Calculated properties

formula; space group; method; absorption cross section per unit volume of a small sphere in water from 400 to 700 nm [μm²/μm³]; absorption cross section per unit volume of a small sphere in water from 700 to 1350 nm [μm²/μm³]
triclinic Ga7Al3; No. 2; r²SCAN; 3.4; 1.1